First-principles data

V2W4O17 (C2/m) was studied in r²SCAN, where its elongation of the equilibrium crystal shape equals 1.63, its equilibrium crystal shape (ECS) flatness equals 1.51, its Wulff area fraction of the main facet family equals 50 %, its weighted surface energy γ̄ (Wulff shape) equals 0.43 J/m2, its E_form (5 nm NP) equals -2.262 eV/atom and its particle sphericity from the Wulff construction equals 0.77.
Within r²SCAN, Sr4IrO6 (R-3c, #167) is found to have an elongation of the equilibrium crystal shape of 1.5, an equilibrium crystal shape (ECS) flatness of 1, a Wulff area fraction of the main facet family of 50 %, a weighted surface energy γ̄ (Wulff shape) of 1.05 J/m2, an E_form (5 nm NP) of -2.376 eV/atom and a particle sphericity from the Wulff construction of 0.93.
LiAsTeO6 (R3, #146) was studied in r²SCAN, where its elongation of the equilibrium crystal shape equals 1 and its Wulff area fraction of the main facet family equals 36 %.
Within r²SCAN, MnFe3Al2 (Cmmm, #65) is found to have an elongation of the equilibrium crystal shape of 1.11, an equilibrium crystal shape (ECS) flatness of 1.05, a weighted surface energy γ̄ (Wulff shape) of 1.92 J/m2, an E_form (5 nm NP) of 0.028 eV/atom and a particle sphericity from the Wulff construction of 0.94.
Ba5Sb2P (C2/c) was studied in r2SCAN+rVV10, where its elongation of the equilibrium crystal shape equals 1.04, its equilibrium crystal shape (ECS) flatness equals 1.07, its Wulff area fraction of the main facet family equals 25 %, its weighted surface energy γ̄ (Wulff shape) equals 0.53 J/m2, its E_form (5 nm NP) equals -1.021 eV/atom and its particle sphericity from the Wulff construction equals 0.95.
Y3Ge4 (Cmcm, #63) was studied in r²SCAN, where its elongation of the equilibrium crystal shape equals 1.04, its equilibrium crystal shape (ECS) flatness equals 1.05, its Wulff area fraction of the main facet family equals 23 %, its weighted surface energy γ̄ (Wulff shape) equals 1.03 J/m2, its E_form (5 nm NP) equals -0.689 eV/atom and its particle sphericity from the Wulff construction equals 0.95.
Within r²SCAN, Al7O9 (P-3) (remark: with most of the surface rearranged) is found to have an elongation of the equilibrium crystal shape of 1, an equilibrium crystal shape (ECS) flatness of 1.91, a Wulff area fraction of the main facet family of 42 %, a weighted surface energy γ̄ (Wulff shape) of 1.19 J/m2, an E_form (5 nm NP) of -2.880 eV/atom and a particle sphericity from the Wulff construction of 0.86.
Within r²SCAN, PrOsSi (I41md, #109) is found to have an elongation of the equilibrium crystal shape of 1.17, an equilibrium crystal shape (ECS) flatness of 1, a Wulff area fraction of the main facet family of 39 %, a weighted surface energy γ̄ (Wulff shape) of 1.32 J/m2, an E_form (5 nm NP) of -0.262 eV/atom and a particle sphericity from the Wulff construction of 0.96.
Within r²SCAN, NiIr11PtCdSn12Bi2 (P3m1, #156) (remark: with most of the surface rearranged) is found to have an elongation of the equilibrium crystal shape of 1, an equilibrium crystal shape (ECS) flatness of 3.39, a Wulff area fraction of the main facet family of 65 %, a weighted surface energy γ̄ (Wulff shape) of 0.62 J/m2, an E_form (5 nm NP) of -0.082 eV/atom and a particle sphericity from the Wulff construction of 0.69.
Within r²SCAN, La3ZnO6 (Cmc21) (remark: with most of the surface rearranged) is found to have an elongation of the equilibrium crystal shape of 1.05, an equilibrium crystal shape (ECS) flatness of 1.12, a Wulff area fraction of the main facet family of 90 %, a weighted surface energy γ̄ (Wulff shape) of 0.63 J/m2, an E_form (5 nm NP) of -2.936 eV/atom and a particle sphericity from the Wulff construction of 0.87.
Within r²SCAN, CaAl4O7 (C2/c) (remark: with most of the surface rearranged) is found to have an elongation of the equilibrium crystal shape of 1.17, an equilibrium crystal shape (ECS) flatness of 1.49, a Wulff area fraction of the main facet family of 29 %, a weighted surface energy γ̄ (Wulff shape) of 1.31 J/m2, an E_form (5 nm NP) of -3.181 eV/atom and a particle sphericity from the Wulff construction of 0.90.
NaTa4Ni20Cu4Te4 (I4/mmm, #139) was studied in r2SCAN+rVV10, where its elongation of the equilibrium crystal shape equals 1, its equilibrium crystal shape (ECS) flatness equals 6.08, its Wulff area fraction of the main facet family equals 75 %, its weighted surface energy γ̄ (Wulff shape) equals 0.69 J/m2, its E_form (5 nm NP) equals -0.114 eV/atom and its particle sphericity from the Wulff construction equals 0.57.
Hf10Ge4Si8SbTe (Pmm2, #25) was studied in r²SCAN, where its elongation of the equilibrium crystal shape equals 1.15, its equilibrium crystal shape (ECS) flatness equals 4.35, its Wulff area fraction of the main facet family equals 70 % and its E_form (5 nm NP) equals -0.566 eV/atom.
Within r²SCAN, Ir2AgP2Cl (P4mm, #99) is found to have an elongation of the equilibrium crystal shape of 1, a Wulff area fraction of the main facet family of 94 % and a relative area of the {001} form in the equilibrium morphology of 94 %.
Within r2SCAN+rVV10, In25Se24 (C2/m) is found to have an elongation of the equilibrium crystal shape of 1.01, an equilibrium crystal shape (ECS) flatness of 3.74, a Wulff area fraction of the main facet family of 66 %, a weighted surface energy γ̄ (Wulff shape) of 0.25 J/m2, an E_form (5 nm NP) of -0.523 eV/atom and a particle sphericity from the Wulff construction of 0.68.
Bi4SeS2 (R-3m) was studied in r2SCAN+rVV10, where its elongation of the equilibrium crystal shape equals 1, its equilibrium crystal shape (ECS) flatness equals 2.18, its Wulff area fraction of the main facet family equals 50 %, its weighted surface energy γ̄ (Wulff shape) equals 0.35 J/m2, its E_form (5 nm NP) equals -0.187 eV/atom and its particle sphericity from the Wulff construction equals 0.82.
Hf8Cd2Al2N5 (R3m, #160) was studied in r²SCAN, where its elongation of the equilibrium crystal shape equals 1, its equilibrium crystal shape (ECS) flatness equals 1.7, its Wulff area fraction of the main facet family equals 45 %, its weighted surface energy γ̄ (Wulff shape) equals 1.36 J/m2, its E_form (5 nm NP) equals -1.059 eV/atom and its particle sphericity from the Wulff construction equals 0.83.
Within r2SCAN+D4, Bi4AuTe3 (R-3m, #166) is found to have an elongation of the equilibrium crystal shape of 1, an equilibrium crystal shape (ECS) flatness of 2.28, a Wulff area fraction of the main facet family of 51 %, a weighted surface energy γ̄ (Wulff shape) of 0.29 J/m2 and an E_form (5 nm NP) of -0.038 eV/atom.
Within r²SCAN, Zr6O (P-31m, #162) is found to have an elongation of the equilibrium crystal shape of 1, an equilibrium crystal shape (ECS) flatness of 1.02, a Wulff area fraction of the main facet family of 30 %, a weighted surface energy γ̄ (Wulff shape) of 1.79 J/m2, an E_form (5 nm NP) of -0.572 eV/atom and a particle sphericity from the Wulff construction of 0.96.
Within r2SCAN+rVV10, Rb2Na3InO4 (Pnnm) is found to have an elongation of the equilibrium crystal shape of 1.4, an equilibrium crystal shape (ECS) flatness of 1.24, a Wulff area fraction of the main facet family of 58 %, a weighted surface energy γ̄ (Wulff shape) of 0.55 J/m2, an E_form (5 nm NP) of -1.491 eV/atom and a particle sphericity from the Wulff construction of 0.86.
Within r2SCAN+rVV10, Rb5Ag42 (P-3, #147) is found to have an elongation of the equilibrium crystal shape of 1, a Wulff area fraction of the main facet family of 79 % and a weighted surface energy γ̄ (Wulff shape) of 0.27 J/m2.
HfTi2O6 (P321, #150) was studied in r2SCAN+rVV10, where its elongation of the equilibrium crystal shape equals 1, its equilibrium crystal shape (ECS) flatness equals 1.05, its weighted surface energy γ̄ (Wulff shape) equals 1.45 J/m2, its E_form (5 nm NP) equals -3.399 eV/atom and its particle sphericity from the Wulff construction equals 0.95.
Within r2SCAN+D4, Sb2AsS2 (C2/m, #12) is found to have an elongation of the equilibrium crystal shape of 1.16, an equilibrium crystal shape (ECS) flatness of 1.9, a Wulff area fraction of the main facet family of 38 %, a weighted surface energy γ̄ (Wulff shape) of 0.39 J/m2, an E_form (5 nm NP) of -0.136 eV/atom and a particle sphericity from the Wulff construction of 0.85.
Within r2SCAN+rVV10, NaCl-type stannous sulfide is found to have an elongation of the equilibrium crystal shape of 1, an equilibrium crystal shape (ECS) flatness of 1, a weighted surface energy γ̄ (Wulff shape) of 0.28 J/m2 and an E_form (5 nm NP) of -0.378 eV/atom.
holmium pentaphosphide (P21/m, #11) was studied in r²SCAN, where its elongation of the equilibrium crystal shape equals 1.07, its equilibrium crystal shape (ECS) flatness equals 1.26, its weighted surface energy γ̄ (Wulff shape) equals 0.87 J/m2 and its E_form (5 nm NP) equals -0.503 eV/atom.
Within r2SCAN+rVV10, Ca2PbF6 (P-3m1, #164) is found to have an elongation of the equilibrium crystal shape of 1.1, an equilibrium crystal shape (ECS) flatness of 1, a Wulff area fraction of the main facet family of 70 %, a weighted surface energy γ̄ (Wulff shape) of 0.47 J/m2, an E_form (5 nm NP) of -3.640 eV/atom and a particle sphericity from the Wulff construction of 0.86.
Within r²SCAN, Sc4GeSe2 (Cmcm, #63) is found to have an elongation of the equilibrium crystal shape of 1.04, an equilibrium crystal shape (ECS) flatness of 1.15, a Wulff area fraction of the main facet family of 38 %, a weighted surface energy γ̄ (Wulff shape) of 0.82 J/m2, an E_form (5 nm NP) of -1.174 eV/atom and a particle sphericity from the Wulff construction of 0.90.
Within r²SCAN, V2O3(SO4)2 (P21/c, #14) (remark: with most of the surface rearranged) is found to have an elongation of the equilibrium crystal shape of 1.14, an equilibrium crystal shape (ECS) flatness of 1.07, a Wulff area fraction of the main facet family of 27 %, a weighted surface energy γ̄ (Wulff shape) of 0.33 J/m2, an E_form (5 nm NP) of -1.823 eV/atom and a particle sphericity from the Wulff construction of 0.92.
Within r2SCAN+rVV10, Sc2O2Te (I4/mmm, #139) (face: (0 0 1)) is found to have an elongation of the equilibrium crystal shape of 1 and a relative area of the {001} form in the equilibrium morphology of 16 %.
Li19Ga8C48 (P3m1, #156) was studied in r2SCAN+rVV10, where its elongation of the equilibrium crystal shape equals 1, its equilibrium crystal shape (ECS) flatness equals 8.98, its Wulff area fraction of the main facet family equals 83 %, its weighted surface energy γ̄ (Wulff shape) equals 0.57 J/m2 and its particle sphericity from the Wulff construction equals 0.46.
Within r²SCAN, Ti19N20 (I4/m, #87) is found to have an elongation of the equilibrium crystal shape of 1, an equilibrium crystal shape (ECS) flatness of 1.01, a Wulff area fraction of the main facet family of 54 %, a weighted surface energy γ̄ (Wulff shape) of 1.51 J/m2, an E_form (5 nm NP) of -1.781 eV/atom and a particle sphericity from the Wulff construction of 0.82.
Within r²SCAN, VWO4 (Pbcn, #60) is found to have an elongation of the equilibrium crystal shape of 1.07, a weighted surface energy γ̄ (Wulff shape) of 1.31 J/m2, an E_form (5 nm NP) of -2.295 eV/atom and a particle sphericity from the Wulff construction of 0.94.